H-terminated Si(100)-(2×1) (one H per dimer atom), C atom (in C3H9Si; bonded to 3 H and Si; one of 3 alike) of the adsorbed product of the step Si-H* + SiMe3(NMe2) → Si-SiMe3* + HNMe2, surface coverage 0.85 nm⁻²
functional: PBEsol ΔSCF on r2SCAN+rVV10 geometries
remark: not checked against measurements; the product may have lower forms
E$_B$(C 1s) − E$_B$(C 1s of C bonded to 3 H and one Si in SiMe3(NMe2) gas): -1.08 eV

dried amorphous SiO2, with strained, exposed Si and 1.4 free OH per nm², C atom (bonded to 2 H and 2 C; C-C 1.52 to 1.53 Å) of intact adsorbed BuOH, coverage 0.69 per nm²
functional: HSE06 ΔSCF on r2SCAN+rVV10 geometries
remark: not checked against measurements; one small patch, and a learned potential made the glass; the surface is metastable, as it has a lower form
core-level C 1s binding-energy shift (relative to C bonded to 2 H and 2 C in gaseous BuOH, 1.52 and 1.52 Å from its heavy neighbours): 0.38 eV

pristine copper (111) substrate, C atom (in C2H5S; bonded to 2 H, C and S) of the adsorbed product of the step EtSH → SEt* + H* (EtSH dissociates at a bond to H), surface coverage 1.14 nm⁻²
functional: PBEsol ΔSCF on r2SCAN+rVV10 geometries
remark: not checked against measurements; the product may have lower forms
core-level C 1s binding-energy shift (relative to C bonded to 2 H, C and S in gaseous EtSH, after adding the adsorbate-free surface's work function): -2.08 eV

hydroxylated α-Al2O3(0001), with 15.3 bridging OH per nm², C atom (in C10H14IrO4; bonded to 3 H and C; one of 4 alike) of the adsorbed product of the step O-H* + Ir(acac)3 → O-Ir(acac)2* + Hacac, coverage 0.73 per nm²
functional: PBEsol ΔSCF on r2SCAN+rVV10 geometries
remark: not checked against measurements; the product may have lower forms
core-level C 1s binding-energy shift (relative to C bonded to 3 H and C in gaseous Ir(acac)3): -1.09 eV

β-Si$_3$N$_4$(0001) (6.0 NH$_2$/nm², 6.0 NH/nm²), C atom (in C7H13N2Zr; bonded to H, 2 C and Zr; one of 5 alike) of the adsorbed product of the step N-Zr(C5H5)(NMe2)2* + NH3 → N-Zr(C5H5)(NH2)(NMe2)* + HNMe2 (earlier: ZrCp(NMe2)3 binds at N-H and loses NMe2 as HNMe2), surface coverage 0.67 nm⁻²
functional: HSE06 ΔSCF on r2SCAN+rVV10 geometries
remark: not checked against measurements; the product may have lower forms
core-level C 1s binding-energy shift (relative to C bonded to H, 2 C and Zr in gaseous ZrCp(NMe2)3): -0.94 eV

clean AlN(10-10), C atom (bonded to H and 2 O, and to N of the surface) of intact adsorbed HCOOH, surface coverage 1.08 nm⁻²
functional: PBEsol ΔSCF on r2SCAN+rVV10 geometries
remark: not checked against measurements; at best metastable, as a reacted form is lower
shift in carbon 1s binding energy from that of carbon bonded to H and 2 O in HCOOH vapour: -2.99 eV

clean (010) surface of β-Ga$_2$O$_3$, C atom (in C5H7O2; bonded to O and 2 C; one of 2 alike) of reacted acetylacetone (enol) (split into C5H7O2 (on Ga) and H (on O)), surface coverage 0.73 nm⁻²
functional: r2SCAN ΔSCF on r2SCAN+rVV10 geometries
remark: not checked against measurements; the surface is metastable, as it has a lower form; other products may be lower; less sure, as electrons probably drifted into a level that the hole pulls down
C 1s core-level shift relative to C bonded to O and 2 C in gas-phase Hacac (heavy-atom neighbors at 1.31, 1.38 and 1.49 Å): 0.42 eV
final-state (screening) part of the C 1s shift (relative to C bonded to O and 2 C in gaseous Hacac, 1.31, 1.38 and 1.49 Å from its heavy neighbours): -1.30 eV

hydroxylated m-ZrO$_2$(-111) at a bridging OH coverage of 4.5 nm⁻², C atom (bonded to 3 H and N; one of 4 alike) of intact adsorbed SiMe2(NMe2)2, surface coverage 0.75 nm⁻²
functional: r2SCAN ΔSCF on r2SCAN+rVV10 geometries
remark: not checked against measurements; a bond of the surface opens
C 1s CLS (ref.: C bonded to 3 H and 1 N in BDMADMS gas): -0.58 eV
initial-state shift ΔE$_{init}$(C 1s) relative to C bonded to 3 H and N in a free SiMe2(NMe2)2 molecule: 0.60 eV
C 1s ΔE$_B$, final-state part (ref. C bonded to 3 H and 1 N in SiMe2(NMe2)2 gas): -1.18 eV

ZnO(0001) (wurtzite, hydroxylated, 5.6 bridging OH/nm²), C atom (bonded to 3 H and C) of intact adsorbed acetic acid, surface coverage 0.92 nm⁻²
functional: PBEsol ΔSCF on r2SCAN+rVV10 geometries
remark: not checked against measurements; the slab has an unscreened polarization field; at best metastable, as a reacted form is lower; a bond of the surface opens
C 1s XPS chemical shift referenced to the C atom bonded to C and 3 H in the free AcOH molecule: -3.47 eV

bare a-InGaZnO$_4$, C atom (bonded to 3 H and C; C-C 1.53 Å; one of 3 alike) of intact adsorbed SiH3(NiPr2), surface coverage 0.86 nm⁻²
functional: r2SCAN ΔSCF on r2SCAN+rVV10 geometries
remark: not checked against measurements; one small patch, and a learned potential made the glass; partly dissociated, with a bond stretched by over 18%; at best metastable, as a reacted form is lower; a bond of the surface opens
C 1s XPS chemical shift referenced to the C atom bonded to C and 3 H in the free SiH$_3$(NiPr$_2$) molecule: 0.73 eV
C 1s chemical shift in the initial-state approximation, referenced to carbon bonded to 3 H and one C in the free SiH$_3$(NiPr$_2$) molecule: 1.58 eV
relaxation contribution to the C 1s chemical shift, referenced to carbon bonded to 3 H and one C in the free SiH$_3$(NiPr$_2$) molecule: -0.85 eV

bare TiN(100), C atom (bonded to H, 2 C and Ru; one of 4 alike) of intact adsorbed tricarbonyl(1,3-cyclohexadiene)ruthenium, coverage 0.86 per nm²
functional: r2SCAN ΔSCF on r2SCAN+rVV10 geometries
remark: not checked against measurements; the hole is probably overscreened in this small cell; a charge-transfer final state, so the main line may lie higher
core-level C 1s binding-energy shift (relative to C bonded to H, 2 C and Ru in gaseous Ru(chd)(CO)3, 1.43, 1.51 and 2.22 Å from its heavy neighbours, after adding the adsorbate-free surface's work function): -2.70 eV
final-state (screening) part of the C 1s shift (relative to C bonded to H, 2 C and Ru in gaseous Ru(chd)(CO)3, 1.43, 1.51 and 2.22 Å from its heavy neighbours, after adding the adsorbate-free surface's work function): -1.97 eV

clean (-111)-oriented monoclinic HfO$_2$ surface, C atom (bonded to 2 H, C and Al, and to Hf of the surface) of intact adsorbed AlEt3, surface coverage 0.76 nm⁻²
functional: PBEsol ΔSCF on r2SCAN+rVV10 geometries
remark: not checked against measurements
C 1s core-level shift vs. C bonded to 2 H, C and Al in gas-phase Al(C2H5)3: -0.61 eV

pristine rhodium (111) substrate, C atom (bonded to 2 H, C and S) of intact adsorbed EtSH, surface coverage 1.01 nm⁻²
functional: r2SCAN ΔSCF on r2SCAN+rVV10 geometries
remark: not checked against measurements; at best metastable, as a reacted form is lower
core-level C 1s binding-energy shift (relative to C bonded to 2 H, C and S in gaseous EtSH, after adding the adsorbate-free surface's work function): -1.37 eV
initial-state part of the C 1s shift (relative to C bonded to 2 H, C and S in gaseous EtSH, after adding the adsorbate-free surface's work function): 1.47 eV
final-state (screening) part of the C 1s shift (relative to C bonded to 2 H, C and S in gaseous EtSH, after adding the adsorbate-free surface's work function): -2.84 eV

bare Ru(0001), C atom (bonded to 2 H, C and Ga, and to Ru of the surface; one of 3 alike) of intact adsorbed GaEt3, coverage 0.99 per nm²
functional: PBEsol ΔSCF on r2SCAN+rVV10 geometries
remark: not checked against measurements; at best metastable, as a reacted form is lower
core-level C 1s binding-energy shift (relative to C bonded to 2 H, C and Ga in gaseous GaEt3, after adding the adsorbate-free surface's work function): -0.83 eV

4H-SiC (P63mc), interstitial O, 4H polytype, charge 0, on the C site with 4 Si at 1.88 to 1.90 Å, atom: C with 1 O at 1.41 Å and 3 Si at 1.84 to 1.87 Å, 1.4 Å from the defect
functional: HSE06 ΔSCF on r2SCAN geometries
remark: such values missed their lab check
C 1s XPS chemical shift vs. the equivalent site in the defect-free crystal: 0.95 eV
C 1s XPS chemical shift vs. the mean of all carbon sites in the defect-free crystal: 0.92 eV

Mo(110), with half a layer of O in threefold hollows (2×1), C atom (in C4H10Ga; bonded to 2 H, C and Ga; one of 2 alike) of reacted GaEt3 (split into C4H10Ga (on O) and C2H5 (on Mo)), coverage 0.89 per nm²
functional: r2SCAN ΔSCF on r2SCAN+rVV10 geometries
remark: not checked against measurements; other products may be lower
core-level C 1s binding-energy shift (relative to C bonded to 2 H, C and Ga in gaseous GaEt3, after adding the adsorbate-free surface's work function): -0.39 eV
initial-state part of the C 1s shift (relative to C bonded to 2 H, C and Ga in gaseous GaEt3, after adding the adsorbate-free surface's work function): 1.32 eV
final-state (screening) part of the C 1s shift (relative to C bonded to 2 H, C and Ga in gaseous GaEt3, after adding the adsorbate-free surface's work function): -1.71 eV

bare cubic TaN(100), distorted, C atom (bonded to H and 2 C, and to Ta of the surface; C-C 1.37 to 1.49 Å, C-surface Ta 2.78 Å; one of 2 alike) of intact adsorbed pyridine, coverage 0.65 per nm²
functional: r2SCAN ΔSCF on r2SCAN+rVV10 geometries
remark: not checked against measurements; the thin slab distorts; the surface is metastable, as it has a lower form; the slab is probably too thin, so it may be 0.4 eV off
core-level C 1s binding-energy shift (relative to C bonded to H and 2 C in gaseous pyridine, 1.39 and 1.39 Å from its heavy neighbours, after adding the adsorbate-free surface's work function): -2.82 eV
initial-state part of the C 1s shift (relative to C bonded to H and 2 C in gaseous pyridine, 1.39 and 1.39 Å from its heavy neighbours, after adding the adsorbate-free surface's work function): 0.07 eV
final-state (screening) part of the C 1s shift (relative to C bonded to H and 2 C in gaseous pyridine, 1.39 and 1.39 Å from its heavy neighbours, after adding the adsorbate-free surface's work function): -2.89 eV

bare CoSi2(111), ending in a Si-Co-Si trilayer, C atom (bonded to 3 H and Al; one of 2 alike) of intact adsorbed AlMe2(OiPr), coverage 0.91 per nm²
functional: PBEsol ΔSCF on r2SCAN+rVV10 geometries
remark: not checked against measurements; at best metastable, as a reacted form is lower
ΔE$_B$(C 1s) relative to C bonded to 3 H and Al in AlMe2(OiPr)(g), after adding the adsorbate-free surface's work function Φ: -1.71 eV

pristine cobalt (0001) substrate, C atom (bonded to 3 H and Si; one of 3 alike) of intact adsorbed SiMe3Cl, surface coverage 1.19 nm⁻²
functional: PBEsol ΔSCF on r2SCAN+rVV10 geometries
remark: not checked against measurements; at best metastable, as a reacted form is lower; the hole is probably overscreened in this small cell
C 1s XPS chemical shift vs. C bonded to 3 H and Si in TMCS vapor with the work function of the adsorbate-free surface added: -0.79 eV

diamond (carbon), substitutional Zr dopant, charge 0, atom: C with 3 C at 1.51 Å and 1 Zr at 2.11 Å, 2.1 Å from the defect
functional: r2SCAN ΔSCF
remark: such values missed their lab check
C 1s core-level shift relative to the perfect crystal: -2.22 eV
C 1s initial-state CLS vs. defect-free bulk: -2.06 eV
ΔE$_B$(C 1s) due to final-state effects (vs. the pristine host): -0.16 eV

clean NiAl(110), C atom (bonded to 3 H and N; one of 3 alike) of intact adsorbed NMe3, surface coverage 1.08 nm⁻²
functional: r2SCAN ΔSCF on r2SCAN+rVV10 geometries
remark: not checked against measurements; the hole is probably overscreened in this small cell
core-level C 1s binding-energy shift (relative to C bonded to 3 H and N in gaseous NMe3, after adding the adsorbate-free surface's work function): -0.44 eV
final-state (screening) part of the C 1s shift (relative to C bonded to 3 H and N in gaseous NMe3, after adding the adsorbate-free surface's work function): -2.14 eV

clean (001)-oriented C54 TiSi$_2$ surface, C atom (bonded to 3 H and Ga) of intact adsorbed GaMe3, surface coverage 0.64 nm⁻²
functional: PBEsol ΔSCF on r2SCAN+rVV10 geometries
remark: not checked against measurements; the thin slab distorts; the surface is metastable, as it has a lower form; at best metastable, as a reacted form is lower
chemical shift ΔE$_b$ of the C 1s core level, vacuum-referenced by adding the adsorbate-free surface's work function, relative to C bound to 3 H and Ga in an isolated Ga(CH3)3 molecule: -2.22 eV

bare RuAl(110), C atom (in C8H10O2Ru; bonded to 2 H, C and Ru; one of 2 alike) of reacted tricarbonyl(2,3-dimethylbutadiene)ruthenium (split into C8H10O2Ru (on Al and Ru) and CO (on Ru)), coverage 1.00 per nm²
functional: RPBE ΔSCF on r2SCAN+rVV10 geometries
remark: not checked against measurements; other products may be lower; a charge-transfer final state, so the main line may lie higher
core-level C 1s binding-energy shift (relative to C bonded to 2 H, C and Ru in gaseous Ru(dmbd)(CO)3, after adding the adsorbate-free surface's work function): -1.77 eV

pristine iridium (111) substrate, C atom (in C5H5; bonded to H and 2 C, and to Ir of the surface; C-C 1.49 Å, C-surface Ir 2.11 Å) of the adsorbed product of the step RuCp2 → Ru(C5H5)* + C5H5*, surface coverage 0.98 nm⁻²
functional: r2SCAN ΔSCF on r2SCAN+rVV10 geometries
remark: not checked against measurements; the product may have lower forms
ΔBE(C 1s) vs. C bonded to H, 2 C and Ru in RuCp2(g) after adding Φ of the adsorbate-free surface: -0.61 eV
initial-state part of the C 1s shift (relative to C bonded to H, 2 C and Ru in gaseous RuCp2, after adding the adsorbate-free surface's work function): 1.78 eV
final-state (screening) part of the C 1s shift (relative to C bonded to H, 2 C and Ru in gaseous RuCp2, after adding the adsorbate-free surface's work function): -2.39 eV